Computed values

Q: What does r2SCAN+rVV10 give for ScRhNiIn [Imm2]?
A: The density of states N(E) averaged over approximately E$_{F}$ ± 0.4 eV is 0.610 states/eV per atom.

Q: What does PBEsol give for ZrTa2Rh9 [P-3m1]?
A: The density of states N(E) averaged over approximately E$_{F}$ ± 0.4 eV is 0.682 states/eV per atom.

Task: estimate the rMS-RPBEl result for Ba3Sc2ZrO9 [P-3m1] (+4.5% biaxial strain in the (11-20) plane, other dimensions held).
Answer: density of states N(E) averaged over approximately E$_{F}$ ± 0.4 eV 0.819 states/eV per atom

Q: What does PBEsol give for Ta3P5 [Cmcm] (+3% biaxial strain in the (010) plane, other dimensions held) (remark: doubtful: this method may have relaxed the cell to another structure than the given one)?
A: The density of states N(E) averaged over approximately E$_{F}$ ± 0.4 eV is 0.468 states/eV per atom, the strain energy per atom is 23.83 meV per atom and the ⟨σ$_{∥}$⟩ (tension positive) is 6.717 GPa.

Task: estimate the WC result for Sr2PtI [P21/m].
Answer: density of states N(E) averaged over approximately E$_{F}$ ± 0.4 eV 0.406 states/eV per atom

Q: What does AM05 give for tetragonal Fe$_{2}$Pd$_{3}$Zn [P4/mmm, No. 123]?
A: The density of states N(E) averaged over approximately E$_{F}$ ± 0.4 eV is 0.661 states/eV per atom, the spin polarization around the Fermi energy is -58.95 % and the max. atomic spin moment m$_{s}$ is 3.055 Bohr magnetons.

Task: estimate the BLYP result for monoclinic BaCaAg$_{2}$Sn$_{2}$ [C2, No. 5].
Answer: density of states N(E) averaged over approximately E$_{F}$ ± 0.4 eV 0.336 states/eV per atom

Q: What does LDA give for Ti2CoRuPt2Al2 [C222, No. 21]?
A: The density of states N(E) averaged over approximately E$_{F}$ ± 0.4 eV is 0.661 states/eV per atom, the spin polarization around the Fermi energy is 0.68 % and the max. atomic spin moment m$_{s}$ is 0.704 Bohr magnetons.

Q: What does r2SCAN+SOC give for cubic Zr$_{6}$SnSi [Pm$\bar{3}$, No. 200]?
A: The density of states N(E) averaged over approximately E$_{F}$ ± 0.4 eV is 1.181 states/eV per atom.

Task: estimate the optB88-vdW result for monoclinic Ti$_{4}$Co$_{7}$Ni [P2/m, No. 10].
Answer: density of states N(E) averaged over approximately E$_{F}$ ± 0.4 eV 1.438 states/eV per atom

Task: estimate the r2SCAN+SOC result for tetragonal PtRh$_{3}$Cu$_{2}$Al$_{6}$ [I4mm, No. 107].
Answer: density of states N(E) averaged over approximately E$_{F}$ ± 0.4 eV 0.310 states/eV per atom

Q: What does r2SCAN+rVV10+SOC give for IrRhPt10 [I4/mmm] (+3% biaxial strain in the (001) plane, other dimensions held)?
A: The density of states N(E) averaged over approximately E$_{F}$ ± 0.4 eV is 1.438 states/eV per atom.

Q: What does PBEsol give for orthorhombic BaInZnGa$_{2}$ [F222, No. 22]?
A: The density of states N(E) averaged over approximately E$_{F}$ ± 0.4 eV is 0.344 states/eV per atom and the highest Γ-point phonon frequency of the simulation cell is 206.8 cm^-1.

Task: estimate the PBEsol result for monoclinic SnPb$_{3}$O$_{8}$ [Pm, No. 6].
Answer: density of states N(E) averaged over approximately E$_{F}$ ± 0.4 eV 0.492 states/eV per atom, Voigt–Reuss–Hill shear modulus 44.28 GPa, aggregate Young's modulus Y (VRH) 116.9 GPa, highest Γ-point phonon frequency of the simulation cell 571.8 cm^-1, ΔE$_{mix}$ vs. Pnma PbO$_{2}$ and Pnma SnO$_{2}$ 9.388 meV per atom and isotropic Poisson ratio (VRH) 0.320

Task: estimate the HSEsol result for Hf2ZrIr6Pt3 [C2/m] (+1.5% biaxial strain in the (001) plane).
Answer: density of states N(E) averaged over approximately E$_{F}$ ± 0.4 eV 0.328 states/eV per atom, strain energy per atom 13.92 meV per atom and ⟨σ$_{∥}$⟩ (tension positive) 9.460 GPa

Task: estimate the vdW-DF-C09 result for MgLaScPt2 [F222].
Answer: density of states N(E) averaged over approximately E$_{F}$ ± 0.4 eV 0.752 states/eV per atom